crystal  symmetry  system  method  result
NiAs-type ScTe  P63/mmc  -  r2SCAN+rVV10  enthalpy of formation -1.36 eV atom⁻¹
orthorhombic ScHf4Ir3Pt2Sn2Bi2Te  Imm2  -  Meep, on r2SCAN with the gap of HSE06  extinction ratio of the wire grid at 365 nm 62.7 dB
rhombohedral Po3Se4  R-3m  -  r2SCAN+rVV10  cell volume per atom 27.7 Å³ per atom
trigonal Bi2Te  P-3m1  -  r2SCAN  volumetric mass density 8.89 g/cm^3; E_hull (compound itself excluded from the hull) 161 meV/atom; cohesive energy Ec 2.27 eV atom⁻¹; density of states at the Fermi level 0.63 per eV per atom
orthorhombic SrSe3  Aea2  -  r2SCAN+rVV10  enthalpy of formation -1.14 eV atom⁻¹
triclinic NaW2SbO8  P1  -  r2SCAN+rVV10  cell volume per atom 13.2 Å³ per atom
Be2AlF7  C2  -  r2SCAN  volumetric mass density 2.85 g/cm^3; E_hull (compound itself excluded from the hull) 21 meV/atom; cohesive energy Ec 5.36 eV atom⁻¹
BiScO4  P-421m  bands: hse06, direction: fastest, kelvin: 300, field: 300, length: 50  ensemble Monte Carlo (on r2SCAN's valleys corrected by HSE06)  maximum electron drift velocity 1.78 10⁷ cm/s; field required for 90% of maximum electron velocity 280 kV/cm; drop in electron drift velocity from its peak to its value at twice the peak field 19 %; electron drift velocity under an applied field of 300 kV/cm 1.64 10⁷ cm/s; electron ⟨E⟩ at 300 kV/cm 0.138 eV; mean electron velocity over the first 50 nm of travel (E = 300 kV/cm) 1.59 10⁷ cm/s